Calculated properties

clean Cu2O(111) slab, Mo atom (bonded to 6 C, and to 2 Cu of the surface) of intact adsorbed Mo(CO)6, surface concentration Γ = 0.81 nm⁻²
functional: r²SCAN ΔSCF on r²SCAN+rVV10 geometries
remark: not checked against measurements; another termination may be more stable; the surface is metastable, as it has a lower form; partly dissociated, with a bond stretched by over 18%; includes a rearrangement of the slab; a bond of the surface opens; less sure, as electrons probably drifted into a level that the hole pulls down; less sure for a transition metal in a compound
Mo 3d5/2 XPS binding-energy shift relative to Mo bonded to 6 C in gas-phase molybdenum hexacarbonyl: -1.01 eV
final-state (screening) part of the Mo 3d5/2 shift (relative to Mo bonded to 6 C in gaseous hexacarbonylmolybdenum): -1.74 eV

adsorbate-free (100) surface of Si0.5Ge0.5 with p(2×2)-ordered tilted dimers, Mo atom (in C5MoO5; bonded to 5 C, and to Si and Ge of the surface) of reacted Mo(CO)6 (split into C5MoO5 (on Ge and Si) and CO (on Si)), surface concentration Γ = 0.82 nm⁻²
functional: r²SCAN ΔSCF on r²SCAN+rVV10 geometries
remark: not checked against measurements; one random arrangement of the alloy; other products may be lower; less sure for a transition metal in a compound
Mo 3d5/2 XPS binding-energy shift relative to Mo bonded to 6 C in gas-phase molybdenum hexacarbonyl: -1.61 eV
initial-state part of the Mo 3d5/2 shift (relative to Mo bonded to 6 C in gaseous hexacarbonylmolybdenum): 0.27 eV
final-state (screening) part of the Mo 3d5/2 shift (relative to Mo bonded to 6 C in gaseous hexacarbonylmolybdenum): -1.88 eV

adsorbate-free Ta(110), Mo atom (in C5MoO5; bonded to 5 C, and to 2 Ta of the surface) of the adsorbed product of the step Mo(CO)6 → Mo(CO)5* + CO*, surface concentration Γ = 0.81 nm⁻²
functional: r²SCAN ΔSCF on r²SCAN+rVV10 geometries
remark: not checked against measurements; the product may have lower forms; less sure for a transition metal in a compound
Mo 3d5/2 core-level shift vs. Mo bonded to 6 C in gaseous molybdenum hexacarbonyl (adsorbate-free surface work function added): -2.08 eV
initial-state part of the Mo 3d5/2 shift (relative to Mo bonded to 6 C in gaseous hexacarbonylmolybdenum, after adding the adsorbate-free surface's work function): 0.66 eV
final-state (screening) part of the Mo 3d5/2 shift (relative to Mo bonded to 6 C in gaseous hexacarbonylmolybdenum, after adding the adsorbate-free surface's work function): -2.74 eV

adsorbate-free W(110), Mo atom (bonded to 8 C, and to 4 W of the surface) of intact adsorbed Mo(C6H6)2, surface concentration Γ = 0.88 nm⁻²
functional: r²SCAN ΔSCF on r²SCAN+rVV10 geometries
remark: not checked against measurements; partly dissociated, with a bond stretched by over 18%; less sure for a transition metal in a compound
work-function-corrected Mo 3d5/2 binding energy shift vs. Mo with 12 bonded C neighbours in Mo(C6H6)2 vapour (Φ of the adsorbate-free surface added): 0.28 eV
Mo 3d5/2 binding-energy shift excluding final-state relaxation, with the pre-adsorption surface work function added (reference: Mo bonded to 12 C in gas-phase Mo(C6H6)2): 3.04 eV
final-state (FS) term of the Mo 3d5/2 CLS (ref. Mo bound to 12 C in Mo(C6H6)2 gas, adsorbate-free surface WF added): -2.76 eV